Ga6AsSb5 [Cm] by PET-MAD-S 1.6 (machine-learned potential) => E$_{form}$ -0.3 eV/atom
MgGeN$_{2}$ [R3m, No. 160] by DFT (PBE) => E$_{form}$ -0.4 eV/atom